Computed values

RPBE//r2SCAN+rVV10 predicts that the reaction EtOH → OEt* + H* (by O-H scission; EtOH = ethanol) on bare Mo(110) (1.12 nm² cell) (remark: not checked against measurements) has a reaction energy (from the separated reactants to the adsorbed products) of -1.47 eV.
RPBE//rev-vdW-DF2 predicts that the reaction step from RuCl2(CO)3* and AlH3* to RuCl(CO)3* and AlH3Cl* on the Ru(0001) facet (remark: this method puts whole depositions too far uphill) has a reaction energy (each species adsorbed separately) of -1.29 eV.